Calculated properties

Ti4Fe3Co2 (P-3m1) was studied in r2SCAN, where its reflection dip wavelength λ_dip equals 580 nm and its dip reflectivity R_dip equals 50 %.